Within DFT-HSE06, MgIn4Bi2 intermetallic [Cmmm] is found to have a calculated band gap with SOC of 0.00 eV. BaSrSn4 [F-43m] was studied in DFT-r2SCAN, where its real part of the relative permittivity at 633 nm equals -14 and its imaginary part of the relative permittivity at 633 nm equals 12.